Computed values

formula  system  theory  remark  result
monoclinic ZrO<sub>2</sub>, space group P21/c, doped with lanthanum (18.8% of cation sites) and containing 4.69% compensating oxygen vacancies  zero external stress, random alloy modelled by one Zr<sub>26</sub>La<sub>6</sub>O<sub>61</sub> SQS  r²SCAN+rVV10  -  mean Bader charge of La 2.14 e; mean Bader charge of Zr 2.66 e; mean Bader charge of O -1.35 e
ZrO<sub>2</sub> (polar orthorhombic Pca2₁) doped with La on 6.25% of the cation sublattice and charge-balanced by vacancies on 1.56% of O sites  film orientation (111), -2% biaxial strain, Zr<sub>30</sub>La<sub>2</sub>O<sub>63</sub> simulation cell, one quasi-random structure  r²SCAN+rVV10  -  mean Bader charge of La 2.14 e; mean Bader charge of Zr 2.68 e; mean Bader charge of O -1.34 e
lanthanum and titanium co-doped monoclinic HfO<sub>2</sub> (P21/c) on 12.5% and 6.25% of cation sites respectively, with 3.12% of O sites vacant for charge compensation  zero external stress, random alloy modelled by one Hf<sub>26</sub>La<sub>4</sub>Ti<sub>2</sub>O<sub>62</sub> SQS  r²SCAN+rVV10  -  mean Bader charge of La 2.14 e; mean Bader charge of Hf 2.71 e; mean Bader charge of Ti 2.33 e; mean Bader charge of O -1.35 e
HfO<sub>2</sub> (polar orthorhombic Pca2₁) doped with La on 12.5% of the cation sublattice and charge-balanced by vacancies on 3.12% of O sites  film orientation (111), 0% biaxial strain, Hf<sub>28</sub>La<sub>4</sub>O<sub>62</sub> simulation cell, one quasi-random structure  r²SCAN+rVV10  -  mean Bader charge of La 2.15 e; mean Bader charge of Hf 2.72 e; mean Bader charge of O -1.37 e
polar orthorhombic (Pca2_1) Hf<sub>0.5</sub>Zr<sub>0.5</sub>O<sub>2</sub>, La on 6.25% of cation sites, Al on 6.25% of cation sites, compensating O vacancies on 3.12% of O sites  zero external stress, random alloy modelled by one Hf<sub>14</sub>Zr<sub>14</sub>La<sub>2</sub>Al<sub>2</sub>O<sub>62</sub> SQS  r²SCAN+rVV10  the polar phase is strongly distorted  mean Bader charge of La 2.15 e; mean Bader charge of Hf 2.72 e; mean Bader charge of Zr 2.68 e; mean Bader charge of Al 2.59 e; mean Bader charge of O -1.37 e
monoclinic HfO<sub>2</sub>, space group P21/c, doped with lanthanum (6.25% of cation sites) and containing 1.56% compensating oxygen vacancies  epitaxial constraint: polar phase (111), biaxial strain +2%, orientation of lowest energy for this phase, 1 SQS, Hf<sub>30</sub>La<sub>2</sub>O<sub>63</sub>  r²SCAN+rVV10  -  mean Bader charge of La 2.13 e; mean Bader charge of Hf 2.71 e; mean Bader charge of O -1.36 e
polar orthorhombic (Pca2_1) ZrO<sub>2</sub>, La on 12.5% of cation sites, Si on 6.25% of cation sites, compensating O vacancies on 3.12% of O sites  zero external stress, random alloy modelled by one Zr<sub>26</sub>La<sub>4</sub>Si<sub>2</sub>O<sub>62</sub> SQS  r²SCAN+rVV10  the polar phase is strongly distorted  mean Bader charge of La 2.16 e; mean Bader charge of Zr 2.68 e; mean Bader charge of Si 3.29 e; mean Bader charge of O -1.37 e
(La, Nb)-codoped t-ZrO<sub>2</sub> (P42/nmc) with dopants on 6.25% and 6.25% of cation sites, respectively  epitaxial constraint: polar phase (001), biaxial strain 0%, orientation of lowest energy for this phase, 1 SQS, Zr<sub>28</sub>La<sub>2</sub>Nb<sub>2</sub>O<sub>64</sub>  r²SCAN+rVV10  -  mean Bader charge of La 2.16 e; mean Bader charge of Zr 2.69 e; mean Bader charge of Nb 2.83 e; mean Bader charge of O -1.33 e
P42/nmc HfO<sub>2</sub> containing 6.25 cation% La, 3.12 cation% Ce and compensating vacancies on 1.56% of O sites  zero external stress, random alloy modelled by one Hf<sub>29</sub>La<sub>2</sub>CeO<sub>63</sub> SQS  r²SCAN+rVV10  the tetragonal cell is distorted, and is tetragonal only on average  mean Bader charge of La 2.15 e; mean Bader charge of Hf 2.73 e; mean Bader charge of Ce 2.42 e; mean Bader charge of O -1.36 e
lanthanum and gadolinium co-doped monoclinic HfO<sub>2</sub> (P21/c) on 6.25% and 6.25% of cation sites respectively, with 3.12% of O sites vacant for charge compensation  zero external stress, random alloy modelled by one Hf<sub>28</sub>La<sub>2</sub>Gd<sub>2</sub>O<sub>62</sub> SQS  r²SCAN+rVV10  -  mean Bader charge of La 2.14 e; mean Bader charge of Hf 2.71 e; mean Bader charge of Gd 2.20 e; mean Bader charge of O -1.36 e
Pca2₁ ZrO<sub>2</sub> with La on 3.12% and Nb on 3.12% of the cation sites  zero external stress, random alloy modelled by one Zr<sub>30</sub>LaNbO<sub>64</sub> SQS  r²SCAN+rVV10  -  mean Bader charge of La 2.15 e; mean Bader charge of Zr 2.69 e; mean Bader charge of Nb 2.87 e; mean Bader charge of O -1.34 e
Pca2₁ ZrO<sub>2</sub> with La on 6.25% and Ta on 6.25% of the cation sites  film orientation (001), +2% biaxial strain, Zr<sub>28</sub>La<sub>2</sub>Ta<sub>2</sub>O<sub>64</sub> simulation cell, one quasi-random structure  r²SCAN+rVV10  -  mean Bader charge of La 2.16 e; mean Bader charge of Zr 2.69 e; mean Bader charge of Ta 3.02 e; mean Bader charge of O -1.34 e
Pca2₁ Hf<sub>0.5</sub>Zr<sub>0.5</sub>O<sub>2</sub> with La on 6.25% and Ta on 6.25% of the cation sites  film orientation (001), -2% biaxial strain, Hf<sub>14</sub>Zr<sub>14</sub>La<sub>2</sub>Ta<sub>2</sub>O<sub>64</sub> simulation cell, one quasi-random structure  r²SCAN+rVV10  -  mean Bader charge of La 2.14 e; mean Bader charge of Hf 2.72 e; mean Bader charge of Zr 2.68 e; mean Bader charge of Ta 3.03 e; mean Bader charge of O -1.34 e
antipolar orthorhombic Pbca Hf<sub>0.5</sub>Zr<sub>0.5</sub>O<sub>2</sub> with a lanthanum cation fraction of 6.25% and a compensating oxygen-vacancy concentration of 1.56% of O sites  epitaxial constraint: polar phase (111), biaxial strain -1%, orientation of lowest energy for this phase, 1 SQS, Hf<sub>15</sub>Zr<sub>15</sub>La<sub>2</sub>O<sub>63</sub>  r²SCAN+rVV10  -  mean Bader charge of La 2.13 e; mean Bader charge of Hf 2.72 e; mean Bader charge of Zr 2.68 e; mean Bader charge of O -1.35 e
antipolar orthorhombic (Pbca) Hf0.5Zr0.5O2 with La on 6.25% of the cation sites, Sc on 6.25% of the cation sites and compensating vacancies on 3.12% of the O sites  stress-free, one quasi-random Hf14Zr14La2Sc2O62 cell  r²SCAN+rVV10  -  mean Bader charge of La 2.12 e; mean Bader charge of Hf 2.71 e; mean Bader charge of Zr 2.68 e; mean Bader charge of Sc 2.14 e; mean Bader charge of O -1.36 e
t-phase ZrO<sub>2</sub> (P42/nmc) with 12.5% La (cation-site basis) and 3.12% compensating O vacancies (O-site basis)  epitaxial constraint: polar phase (111), biaxial strain +2%, orientation of lowest energy for this phase, 1 SQS, Zr<sub>28</sub>La<sub>4</sub>O<sub>62</sub>  r²SCAN+rVV10  the tetragonal cell is distorted, and is tetragonal only on average  mean Bader charge of La 2.15 e; mean Bader charge of Zr 2.68 e; mean Bader charge of O -1.35 e